WC run on Tl₂PtBr₄Cl₂ [I4/mmm, tetragonal] (remark: doubtful) finished: hole eff. mass (directional harmonic avg.) = 0.925 m_0
PBEsol+SOC run on MnIn [Pm-3m, cubic] (remark: not the ground state) finished: near-Fermi-level density of states (DOS, window half-width ≈ 0.4 eV) = 1.139 states/eV per atom, maximum local spin moment = 3.287 μ_B, largest magnitude of the atomic orbital moment μL = 0.038 μ_B
r2SCAN run on MgZnBe2Se4 [I-4] finished: volume per atom = 21 Å³ per atom
r2SCAN run on MnReGa₂Si₂ [Imma, orthorhombic] finished: max. Γ phonon freq. (computed cell) = 451.1 1/cm, enthalpy of mixing ΔH_mix from the P4/nmm end members ReGaSi and MnGaSi = 24.01 meV/atom